First-principles data

r2SCAN+rVV10 with HSE06 band edges gives R-3m GeSb2Te4(0001) on Pbam Ca2SnO4(010) a valence band offset E_v(GeSb₂Te₄) − E_v(Ca₂SnO₄) of 2.54 eV.